Simulation summary

a mean-field microkinetic model on optB88-vdW//rev-vdW-DF2 (worse than guessing on published processes) predicts that Rh-on-Rh(111) thermal ALD (precursor: Rh(acac)(CO)2, first co-reactant: CH3CH2I, second co-reactant: H2) (doses: 10 Pa for 2 s then 100 Pa for 10 s then 100 Pa for 10 s, with 5 s purges, acac: acetylacetonate) (remark: this model missed its lab check; the model has no sink for the precursor's carbon, so any that stays limits growth; saturation is unsure, as dense layers rebuild the surface; near this end, may be a numerical spike) has a lowest deposition temperature within the ALD window, scanned from 50 to 400 °C of 200 °C.
a mean-field microkinetic model on rev-vdW-DF2 (worse than guessing on published processes) predicts that thermal ALD of Ru on Ru(0001) from Ru(dmpd)2, then O2, then CH3OH (doses: 10 Pa for 2 s then 100 Pa for 10 s then 100 Pa for 10 s, with 5 s purges, dmpd: 2,4-dimethylpentadienyl) (remark: this model missed its lab check; the model has no sink for the precursor's carbon, so any that stays limits growth; rests on which adsorbates are assumed to crowd each other; the precursor may go on decomposing, so the real window may end far lower; the film may be impure) has a lowest deposition temperature within the ALD window, scanned from 50 to 400 °C of 225 °C.